{"formula": "clean 4H-SiC(11-20)", "case": "etch step Cl2(g) → 2 Cl (each on 1 Si) (Cl2 breaking its Cl-Cl bond), cell area 1.07 nm²", "xc": "r2SCAN+rVV10", "remark": "not checked against measurements; the path was followed in a higher electronic state", "ΔE_rxn (separated reactants → product) [eV]": -4.42}
{"formula": "HNMe2 adsorbed on Cu(100), with half a layer of Cl in fourfold hollows (c(2×2))", "case": "molecular adsorbate, areal density 0.99 nm⁻²", "xc": "rev-vdW-DF2", "remark": "not checked against measurements", "Ead (negative values indicate attraction to the surface) [eV]": -0.29}
{"formula": "reactant complex of the gas-phase abstraction Cu(P(CH3)3)Cp + OH → Cu(P(CH2)(CH3)2)Cp + H2O", "case": "total electron spin 1/2", "xc": "ωB97X-D3(BJ)", "entropy with respect to the infinitely separated reactants (298 K, 1 bar) [J/(mol K)]": -133.1, "copper–oxygen interatomic distance for the additional bond joining the reactants [Å]": 1.88, "Mayer bond order of the extra copper–oxygen bond connecting the two reactant fragments": 0.87, "net charge of the first reactant fragment from Hirshfeld population analysis [e]": 0.41, "Nα − Nβ on the first reactant fragment": 0.87}
{"formula": "W_1 on clean AlN(10-10)", "xc": "transition-state theory on HSE06//r2SCAN+rVV10 with r2SCAN+rVV10's prefactor", "remark": "the same calculation in r2SCAN+rVV10 missed its lab check on barriers; assumes that the spin changes freely along the path", "surface-diffusion hop rate per path, second-lowest-barrier direction, 25 °C [s⁻¹]": 2.6e-20, "surface-diffusion hop rate per path, second-lowest-barrier direction, 100 °C [s⁻¹]": 1.1e-13, "surface-diffusion hop rate per path, second-lowest-barrier direction, 250 °C [s⁻¹]": 3.8e-06, "surface-diffusion hop rate per path, second-lowest-barrier direction, 400 °C [s⁻¹]": 0.059}
{"formula": "(benzene)(1,3-cyclohexadiene)ruthenium adsorbed on bare β-Mo2N(001)", "case": "coverage 0.69 per nm², intact", "xc": "r2SCAN+rVV10", "remark": "partly dissociated, with a bond stretched by over 18%; the surface is metastable, as it has a lower form", "adsorption-induced deformation energy of the surface [eV]": 1.19, "adsorbate preparation energy [eV]": 6.72, "ΔE_int of the deformed adsorbate and slab [eV]": -11.49}
{"formula": "SiH3Cl* → SiH3* + Cl* on Co/Si-terminated CoSi(100) with 1.9 (EtCp) per nm² already adsorbed", "case": "A = 1.56 nm²", "xc": "harmonic transition-state theory on optB88-vdW//rev-vdW-DF2", "remark": "the same calculation in rev-vdW-DF2 missed its lab check on clean surfaces' barriers", "log10 of the reverse reaction rate per site in s⁻¹ at unit coverages and 300 °C": 7.8, "decadic logarithm of the reactive sticking coefficient at 300 °C in the absence of blocking by the layer": 0.0}
{"formula": "clean NiSi(010) (Pnma setting, b the shortest axis)", "case": "surface Ni atom (bonded to H and 5 Si, and to Si of the adsorbate; 0.1 Å above the adsorbate-free surface's top heavy atom) beside intact adsorbed SiH2(NHtBu)2, at a coverage of 0.44/nm²", "xc": "RPBE ΔSCF on r2SCAN+rVV10 geometries", "remark": "its lab check passed, but had no case like this; the thin slab distorts; the surface is metastable, as it has a lower form; its calibration, in a metal, may not carry over", "BE(Ni 2p3/2) relative to the Fermi edge with single-line experimental calibration [eV]": 853.43}
{"formula": "hafnon (HfSiO4)", "case": "P_Si-V_Hf pair, charge 0, spin 1/2, about C1 symmetry, nucleus: Si with 4 O at 1.61 to 1.70 Å, 1.7 Å from the atom with the most spin", "xc": "HSE06", "remark": "this charge is never the stable one; the isotropic part lacks core polarization", "weakest principal silicon-29 hyperfine coupling [MHz]": 30.9, "middle principal silicon-29 HFC value by magnitude [MHz]": 33.6, "silicon-29 hyperfine interaction along the principal axis of strongest coupling [MHz]": 34.3}
{"formula": "Ir replacing one Si atom at a depth of 3.1 Å in Ni-terminated δ-Ni2Si(100)", "case": "b < a < c setting", "xc": "rev-vdW-DF2", "remark": "this method missed its lab check on pure metals; the clean slab may be magnetic; a whole plane shifted sideways, so it may depend on the slab's size", "Ir_Si defect formation energy with chemical potentials from solid Ir and solid Si [eV]": 2.65}
{"formula": "gas-phase dissociative ionization e⁻ + CoH(iPr-amd) → Co(iPr-amd) + H⁺ + 2 e⁻", "case": "iPr-amd: N,N'-diisopropylacetamidinato", "xc": "PBE0-D3(BJ)//ωB97X-D3(BJ)", "remark": "not checked against measurements", "thermodynamic threshold energy at 0 K [eV]": 16.70}
{"formula": "neutral hydrolysis of the Si–C bond of the SiC or SiCO model cluster Si(OH)3-CH2Si(OH)3 in water", "case": "associative route in pure H₂O, 3 explicit waters in addition to the reactants", "xc": "r2SCAN-D4/SMD//B3LYP-D4", "remark": "this method missed its lab check; the change with temperature is unreliable", "log10 of the Eyring rate constant per bond (s⁻¹) in pure water at 80 °C": -11.9, "log10 of the Eyring rate constant per bond (s⁻¹) in pure water at 160 °C": -9.2}
{"formula": "chlorine substituting for oxygen in amorphous gallium zinc oxide with Ga:Zn = 2:1", "case": "on a host O site, original nearest neighbours Ga (1.82 Å), Ga (1.84 Å) and Zn (1.95 Å)", "xc": "DD-PBE0", "remark": "a learned potential made the glass; not checked against measurements; one site in one model; one of its charges may have a lower form; includes a lasting rearrangement of the glass", "(+/-) level's depth below the conduction band minimum [eV]": -0.08}
{"formula": "CH3CNC(CH)CH2 on θ-CuAl2(101), Al/Cu termination", "xc": "RPBE//rev-vdW-DF2", "remark": "the same calculation in rev-vdW-DF2 missed its lab check", "formation energy (gas-phase references: CH4, NH3, H2) [eV]": 8.09}
{"formula": "amorphous gallium-zinc oxide (5:1 Ga:Zn)", "case": "O atom (neighbours Ga at 1.86 Å (which has 5 O), Ga at 1.87 Å (5 O), Ga at 2.06 Å (5 O), Zn at 2.43 Å (5 O)), defect-free, melt-quenched sample 5, broadened by 1 eV, energy scale aligned to the experimental peak of ZnO", "xc": "r2SCAN with a full core hole", "remark": "not checked against measurements; a learned potential made the glass", "O K-edge XAS peak cross-section (1st of 2 peaks) [Mb]": 1.15, "maximum cross-section σ_max of O K-edge absorption peak 2 of 2 [Mb]": 0.66}
{"formula": "aminated monoclinic HfO2 (001), bearing 3.8 bridging NH2 per nm² and 3.8 bridging OH per nm²", "case": "etch step *Hf + *OH + HF(g) → *Hf-F + H2O(g) (HF turning OH into H2O), cell area 1.06 nm²", "xc": "HSE06-D3(BJ)//r2SCAN+rVV10", "remark": "not checked against measurements; a higher saddle may lie on the way; other bonds change too; the path doesn't form the gaseous product; the surface is metastable, as it has a lower form", "overall barrier including desorption (largest rise from any state to a later one) [eV]": 0.35}
{"formula": "amorphous indium-zinc oxide (5:1 In:Zn)", "case": "O atom (bonded to 4 In; 3.75 Å from the defect) at an O vacancy holding two H (charge 0; as two H on metals; the missing O was bonded to 2 In and 1 Zn; nearest metals Zn at 2.0 Å, In at 2.2 Å, In at 2.5 Å, Zn at 2.7 Å and In at 3.5 Å)", "xc": "HSE06 on r2SCAN geometries", "remark": "such values missed their lab check; a learned potential made the glass; includes a lasting rearrangement of the glass; the sign means little, as η is near 1", "nuclear quadrupole coupling constant C_Q of ¹⁷O [MHz]": 2.71}
{"formula": "alpha-quartz SiO2", "sg": "P3221", "case": "N on O's site next to Sn on Si's site, in its lowest form at each charge", "xc": "r2SCAN", "remark": "its two charges lie on unlike sites or axes; not checked against measurements", "(0/-) level relative to the valence band maximum [eV]": 2.77, "d(ET − EV)/dp, 0/-1 level [meV/GPa]": 15, "pressure coefficient of the (0/-1) transition level relative to the conduction band, as depth below the CBM [meV/GPa]": 78}
{"formula": "aqueous acid attack by H3O⁺ on cluster-modeled low-k organosilicate (Si(CH3)(OH)2-OSiH3) with hydrolytic Si-O bond rupture", "case": "plus 6 explicit H2O, etchant conc. 1 M, proceeding associatively", "xc": "ωB97M-V/SMD//B3LYP-D4", "remark": "this method missed its lab check; probably too high, as the hydronium must stay beside the bond", "ΔE_elec of the reactant complex vs. separated reactants [kJ/mol]": -51.5, "relative electronic energy of TS1 (Si–O formation and H transfer, separated reactants set to zero) [kJ/mol]": 13.0, "electronic energy of the adduct intermediate relative to the separated reactants [kJ/mol]": 8.8, "relative electronic energy of TS2 (Si-O scission, separated reactants as zero) [kJ/mol]": 16.4, "Eel(product complex) − Eel(separated reactants) [kJ/mol]": -28.1}
{"formula": "interstitial H near the interface of HfO2/SiO2 on Si0.75Ge0.25(001) strained to Si", "case": "0.6 Å into the amorphous SiO2 from interface 4, the lower (001) face of Si0.75Ge0.25 against SiO2, bonded to 2 Si at charge +1, bonded to 1 Si at charge -1", "xc": "r2SCAN", "remark": "one site in one model; its depth differs with its charge; the same calculation in HSE06 missed its lab check", "(+1/0) charge transition level above the VBM of Si0.75Ge0.25 [eV]": 0.05}
{"formula": "In-Ga-Zn oxide (amorphous, 5:1:6 metal atomic ratio)", "case": "In atom (neighbours O at 2.02, 2.05, 2.06, 2.22 and 2.30 Å; nearest metal Zn at 2.84 Å; 3.43 Å from the defect) at an O vacancy (charge +2; the missing O was bonded to 2 In and 2 Zn; nearest metals In at 2.2 Å, Zn at 2.5 Å, Zn at 2.5 Å, Zn at 2.9 Å and Zn at 3.2 Å)", "xc": "HSE06 ΔSCF on r2SCAN geometries", "remark": "not checked against measurements; a learned potential made the glass; includes a lasting rearrangement of the glass; without the cell's charged background, about 0.2 eV higher per unit of positive charge", "In 3d core-level binding energy shift relative to the In average in the defect-free film [eV]": 0.26}
{"formula": "atomic phosphorus adsorbed as a layer on Al/Ru-terminated RuAl(110)", "case": "A = 1.01 nm²", "xc": "r2SCAN+rVV10//rev-vdW-DF2", "remark": "not checked against measurements; at best metastable in rev-vdW-DF2; a forced packing, past saturation; the slab's lower magnetic state isn't used", "mean energy of formation per adsorbate from PH3(g) and H2(g) at 17.8 per nm² [eV]": -0.68}
{"formula": "hexagonal La2O3", "case": "Co_La defect, total magnetic moment 4 μB for q = 0 and 3 μB for q = -1", "xc": "HISS", "remark": "such barriers missed their lab check, and real ones can be far lower", "classical thermal barrier for electron capture from the 1D configuration-coordinate model, starting charge state 0 [eV]": 1.01, "Eb (Marcus), electron capture, q = 0 [eV]": 0.85}
{"formula": "Al3Hf", "sg": "No. 139", "case": "free-standing 2.88 nm thick (001) film, D0₂₂ structure, 13 atomic layers, Al-terminated on both faces, 300 K, current along [110]", "xc": "r2SCAN", "remark": "not checked against measurements", "Sharvin conductance per width GSh/W at a Fermi-level offset of -0.2 eV [G₀/nm]": 14.5, "Sharvin conductance per width GSh/W at a Fermi-level offset of -0.1 eV [G₀/nm]": 14.2, "Sharvin conductance per width GSh/W at a Fermi-level offset of +0.1 eV [G₀/nm]": 14.3, "Sharvin conductance per width GSh/W at a Fermi-level offset of +0.2 eV [G₀/nm]": 14.6}
{"formula": "Ga on Hf's site near the interface of amorphous HfO2 on amorphous InGaZn4O7", "case": "0.4 Å into the amorphous HfO2 from interface 2, at a site bonded to 7 O", "xc": "r2SCAN", "remark": "one site in one model; a metastable level in HSE06; involves a charge at which the stack's own anions bond to each other; the same calculation in HSE06 missed its lab check", "(+1/0) charge transition level above the VBM of amorphous InGaZn4O7 [eV]": 0.85}